Simulation summary

rev-vdW-DF2 predicts that a neutral Te-site vacancy (V(Te)) (next to 3 Sb) in trigonal Ge2SbAsTe5 (P3m1, No. 156) (36-atom simulation cell) has a mean outward shift of the defect site's first shell of neighbours of -0.166 Å and a largest shift of a host atom of 0.186 Å.

DFT (PBEsol) predicts that a neutral C vacancy (site 3 of 3) in Ta4NbC5 (R-3m) (40-atom cell) has a mean outward shift of the defect site's first shell of neighbours of 0.032 Å and a largest shift of a host atom of 0.044 Å.

DFT (PBEsol) predicts that a neutral Mo-on-W antisite (site 1 of 3) in W3MoO12 (P4mm) (32-atom cell) has a mean outward shift of the defect site's first shell of neighbours of -0.009 Å and a largest shift of a host atom of 0.015 Å.

DFT (PBEsol) predicts that a neutral Ni-site vacancy (V(Ni)) in vaesite (NiS2) (24-atom simulation cell) has a mean outward shift of the defect site's first shell of neighbours of 0.046 Å and a largest shift of a host atom of 0.055 Å.

DFT (PBE) predicts that a neutral Se vacancy (site 1 of 4) in Cd5ZnSe6 (R3) (24-atom cell) has a mean outward shift of the defect site's first shell of neighbours of -0.274 Å and a largest shift of a host atom of 0.725 Å.

DFT (PBEsol) predicts that a neutral Y-on-Sc antisite defect (Y(Sc)) in hexagonal YSc (P-6m2, No. 187) (36-atom simulation cell, -2.4% equibiaxial strain parallel to (0001)) has a mean outward shift of the defect site's first shell of neighbours of 0.040 Å and a largest shift of a host atom of 0.051 Å.

DFT (PBE) gives a neutral N-site vacancy (V(N)) (site 2 of 4) in trigonal TaNb4CN4 (P3m1, No. 156) (40-atom simulation cell) a mean outward shift of the defect site's first shell of neighbours of 0.021 Å and a largest shift of a host atom of 0.022 Å.

DFT (PBEsol) predicts that a neutral In vacancy (site 1 of 2) in InGaN2 (P3m1) (under +2.4% of biaxial strain in the (0001) plane (on the ordered crystal's own axes), 32-atom cell) has a mean outward shift of the defect site's first shell of neighbours of 0.150 Å and a largest shift of a host atom of 0.201 Å.

DFT (PBE) gives a neutral Br vacancy in vacancy-ordered double perovskite Rb2PtBr6 (Fm-3m) (36-atom cell) a mean outward shift of the defect site's first shell of neighbours of -0.030 Å and a largest shift of a host atom of 0.202 Å.

DFT (PBEsol) predicts that a neutral Ge-site vacancy (V(Ge)) (site 1 of 5) in trigonal ordered Sn0.25Ge0.625Si0.125 (P3m1, No. 156) (32-atom simulation cell, -2.4% equibiaxial strain parallel to (0001)) has a mean outward shift of the defect site's first shell of neighbours of -0.593 Å and a largest shift of a host atom of 1.977 Å.

r2SCAN meta-GGA gives a neutral Ti-on-Al antisite defect (Ti(Al)) (site 2 of 2) in tetragonal TiNbRu4Al2 (P4/mmm, No. 123) (32-atom simulation cell) a mean outward shift of the defect site's first shell of neighbours of -0.016 Å and a largest shift of a host atom of 0.037 Å.

DFT (PBE) predicts that a neutral Fe-site vacancy (V(Fe)) in R-phase BiFeO3 (30-atom simulation cell) has a mean outward shift of the defect site's first shell of neighbours of 0.232 Å and a largest shift of a host atom of 0.280 Å.

DFT (PBE) predicts that a neutral Si vacancy (site 1 of 3) in Ge5Si3 (P3m1) (32-atom cell) has a mean outward shift of the defect site's first shell of neighbours of -0.055 Å and a largest shift of a host atom of 0.359 Å.

rev-vdW-DF2 gives a neutral I-on-Mo antisite defect (I(Mo)) in hexagonal MoAsI (P63mc, No. 186) (24-atom simulation cell) a mean outward shift of the defect site's first shell of neighbours of 0.301 Å and a largest shift of a host atom of 0.979 Å.

r2SCAN meta-GGA gives a neutral O vacancy (site 1 of 6) in SnSiGeO6 (P1) (27-atom cell) (remark: doubtful: the result may have an error that comes from the set-up or the analysis) a mean outward shift of the defect site's first shell of neighbours of -0.051 Å.

rVV10 predicts that a neutral Se vacancy (site 1 of 2) in 3R-MoSe2 (R3m) (36-atom cell) has a mean outward shift of the defect site's first shell of neighbours of -0.031 Å and a largest shift of a host atom of 0.105 Å.

rev-vdW-DF2 gives a neutral Mo-on-S antisite (site 2 of 4) in TiMo3S8 (P-6m2) (36-atom cell) a mean outward shift of the defect site's first shell of neighbours of 0.020 Å and a largest shift of a host atom of 0.252 Å.

DFT (PBEsol) predicts that a neutral Ge-site vacancy (V(Ge)) (site 2 of 6) in monoclinic Ge3Si2C (Cm, No. 8) (36-atom simulation cell) (remark: doubtful: the result may have an error that comes from the set-up or the analysis) has a mean outward shift of the defect site's first shell of neighbours of 0.401 Å.

r2SCAN meta-GGA gives a neutral Ge-site vacancy (V(Ge)) (next to 1 Ge and 3 Si) in orthorhombic ordered Si0.5Ge0.5 (Ama2, No. 40) (32-atom simulation cell) (remark: doubtful: a label or description may not fit the structure that was computed) a mean outward shift of the defect site's first shell of neighbours of -0.599 Å and a largest shift of a host atom of 2.237 Å.

DFT-LDA predicts that a neutral Re vacancy in Re3MoO12 (Im-3m) (32-atom cell) has a mean outward shift of the defect site's first shell of neighbours of 0.092 Å and a largest shift of a host atom of 0.106 Å.

r²SCAN+D3(BJ) predicts that a neutral Hf-site vacancy (V(Hf)) (next to 3 Se and 3 Te) in monoclinic HfTaSe3Te (Pm, No. 6) (24-atom simulation cell) has a mean outward shift of the defect site's first shell of neighbours of -0.049 Å and a largest shift of a host atom of 0.334 Å.

r2SCAN meta-GGA predicts that a neutral Si-on-Ge antisite defect (Si(Ge)) in orthorhombic GeSi5 (Cmc21, No. 36) (36-atom simulation cell) has a mean outward shift of the defect site's first shell of neighbours of -0.035 Å and a largest shift of a host atom of 0.041 Å.

DFT (PBEsol) gives a neutral O-site vacancy (V(O)) (4-fold site) in cubic Be4TeO7 (F-43m, No. 216) (48-atom simulation cell) a mean outward shift of the defect site's first shell of neighbours of -0.041 Å and a largest shift of a host atom of 0.041 Å.

r2SCAN meta-GGA gives a neutral Nb-on-Mo antisite defect (Nb(Mo)) in orthorhombic NbMoN2 (Pmm2, No. 25) (32-atom simulation cell) a mean outward shift of the defect site's first shell of neighbours of 0.005 Å and a largest shift of a host atom of 0.017 Å.